Compound & Symmetry & Theory & Magnetic moment per atom [Bohr magnetons per atom] \\
\hline
Ti2TaVMn & Fmm2, orthorhombic & PBEsol & 0.02 \\